{"compound": "InGaZnO4 quenched into the amorphous state at 3 K ps⁻¹", "system": "O atom (bonded to 1 In and 2 Ga at 1.87 to 2.07 Å), quenched sample no. 5, free of defects", "method": "HSE06 on r2SCAN geometries", "remark": "such values missed their lab check; a learned potential made the glass", "C_Q(¹⁷O) [MHz]": 5.45}